DFT results

When orthorhombic La2S3 (space group Pnma) is calculated with r2SCAN+rVV10, the bulk modulus B is 77 GPa.
When orthorhombic ScGaTe3 (space group Cmc21) is calculated with HSE06+D3, the enthalpy of formation is -0.9 eV per atom.
We ran strained cells' levels (r2SCAN, without spin-orbit coupling) on tetragonal SrLa2Te4 (space group I-42d) and found that its conduction-band deformation potential is 1.9 eV.
We ran r²SCAN on orthorhombic Sr2GeSe2S2 (space group Ama2) and found that its largest principal value of the r2SCAN BTE lattice thermal conductivity tensor at 300 K is 0.93 W/m-K.
When MgNi4Zn8 (space group I4/mmm) is calculated with r2SCAN, from the optical spectrum, the plasma frequency ω_p of the free electrons is 6.43 eV.
We ran r²SCAN on the (010) surface of Ca2Au3Ga2 (space group Cmcm) and found that its work function Φ is 4.3 eV.
When triclinic Au11V6O26 (space group P-1) is calculated with r2SCAN+U (remark: the magnetic order is undecided), the maximum atomic magnetic moment μ_max is 0.37 Bohr magnetons, the magnetic polarization J is 0.02 T, the unsigned degree of spin polarisation at E_F is 67 % and the energy advantage of parallel spin alignment over the best alternative arrangement is -1 meV per magnetic atom.
We ran r²SCAN on trigonal Hf6ON2 (space group P-31m) and found that its mean atomic volume is 15 Å³ per atom.